Computed values

Formula  Space group  Case  Method  Remark  Result
O$_4$TiV  Cmmm  on the lattice of GeTiO4  r2SCAN  -  magnetization M 0.17 Bohr magnetons per atom
Re3P  I-42m  -  LAK  doubtful: it includes the strain energy of another functional's geometry  formation energy per atom -0.04 eV atom⁻¹